{"compound": "SiOCH model surface of methylated a-SiO2 (2.8 Si-CH3/nm², 1.4 OH/nm²)", "system": "TaCl5 adsorbed, in-plane cell area 1.45 nm²", "method": "rev-vdW-DF2//r²SCAN+rVV10", "remark": "not checked against measurements; one patch of a glass that a learned potential made; the slab may have a lower form", "adsorption energy of the intact molecule, negative when bound [eV]": -0.80}
{"compound": "H-covered Cu(111) at a coverage of 18.2 H atoms/nm², starting from the clean surface", "system": "reaction H(g) → H(surface), 0.66 nm² slab cell", "method": "rev-vdW-DF2//r²SCAN+rVV10", "remark": "r2SCAN+rVV10 missed its lab check", "mean differential reaction energy over the range from zero to this coverage [eV]": -2.52}
{"compound": "a 3-atom Mo cluster on bare AlN(10-10)", "system": "lowest flat-lying form", "method": "r²SCAN+rVV10", "minimum Mo–Mo distance within the cluster [Å]": 2.26, "d_min(N_surf) [Å]": 2.05, "cluster charge by Bader (QTAIM) partitioning [e]": 0.01, "total Hirshfeld spin moment of the cluster [μB]": 1.4, "adhesion energy relative to the free cluster frozen in its supported geometry (positive = bound) [eV]": 6.81}
{"compound": "perovskite-phase SrTiO3 with Zr occupying 1 of the Ti sites in 4 formula units", "system": "coherently strained (110) film, biaxial ε∥ = 0%, P1 symmetry, referred to pseudocubic axes with b ≥ a", "method": "PBEsol on r²SCAN+rVV10 geometries", "remark": "not checked against measurements; for one orientation of the dopants", "average BEC of Sr along a [e]": 2.51, "mean Born effective charge Z*bb of Sr [e]": 2.52, "site-averaged BEC of Sr along c [e]": 2.58, "average BEC of Zr along a [e]": 6.47, "mean Born effective charge Z*bb of Zr [e]": 6.47, "site-averaged BEC of Zr along c [e]": 6.59}
{"compound": "melt-quenched amorphous InGaZnO4 (quench rate 270 K/ps)", "system": "O atom (bonded to 1 In, 1 Ga and 1 Zn; 4.00 Å from the defect) at interstitial H (charge +1; as a hydroxyl; nearest metals Ga at 2.3 Å, Zn at 2.5 Å, Zn at 2.7 Å, In at 2.8 Å and In at 3.5 Å)", "method": "HSE06 on r²SCAN geometries", "remark": "such values missed their lab check; a learned potential made the glass; includes a lasting rearrangement of the glass", "C_Q(¹⁷O) [MHz]": 6.19}
{"compound": "Cl atom loss from gaseous SbH2Cl to form SbH2", "method": "CCSD(T)//ωB97X-D3(BJ)", "remark": "not checked against measurements", "BDE at 0 K [eV]": 3.17}
{"compound": "clean GaAs(001)(2×4)-β2", "system": "reaction 2 P (top layer) → P2(g) + a dimer vacancy (desorption of a group V dimer) at the two atoms of one dimer (bare P and bare P), for a top dimer in a 2.55 nm² periodic cell", "method": "ωB97M-V//r²SCAN+rVV10", "remark": "not checked against measurements; a lower path may exist; no saddle was found", "ΔE‡ [eV]": 3.00}
{"compound": "C2H4 adsorbed on bare rutile SnO2(110)", "system": "coverage 0.78 per nm², intact", "method": "r²SCAN+rVV10", "adsorbate net charge from Bader analysis [e]": 0.26, "adsorption-induced vacuum level shift [eV]": -0.60}
{"compound": "4H-SiC", "space_group": "P6_3mc", "system": "Co on the Si site (Co(Si)), at a hexagonal (h) Si lattice site, total spin moment 0 μB in the +1 charge state and 1 μB in the 0 charge state", "method": "HISS", "remark": "such barriers missed their lab check, and real ones can be far lower", "classical hole capture barrier at charge 0 from the configuration coordinate diagram [eV]": 0.25, "nonradiative hole capture barrier in the Marcus approximation, charge state 0 before capture [eV]": 0.21}
{"compound": "bare Mo(110)", "system": "reaction MoO2Cl2 → MoO2Cl* + Cl* at a full inhibitor layer of (dimethylamino)trimethylsilane (bound by SiMe3(NMe2) → SiC5H14N* + ½ H2; 2.0 per nm²), 1.54 nm² cell, gas at 10 Pa", "method": "transition-state theory on rev-vdW-DF2//r²SCAN+rVV10", "remark": "not checked against measurements; an upper limit; the inhibitors move aside, over an unknown barrier; with estimated vibrations", "log10 of the reaction probability per impingement at T = 400 °C": 0.0}
{"compound": "gamma-InSe", "space_group": "R3m", "system": "Ge on the Se site (Ge(Se)), at the 3a Wyckoff position with 3 In nearest neighbours, average distance 2.65 Å", "method": "r²SCAN+rVV10", "remark": "this charge state isn't settled", "germanium Bader net charge at a total defect charge of 0 [e]": -0.27}
{"compound": "Al(C2H5)F2/IrAl(110) with mixed Al/Ir termination", "method": "optB88-vdW//rev-vdW-DF2", "remark": "the same calculation in rev-vdW-DF2 missed its lab check on binding energies", "harmonic Gibbs free energy of adsorption at 10 Pa and 200 °C [eV]": -0.83, "harmonic Gibbs free energy of adsorption at 10 Pa and 300 °C [eV]": -0.55, "harmonic Gibbs free energy of adsorption at 10 Pa and 400 °C [eV]": -0.27}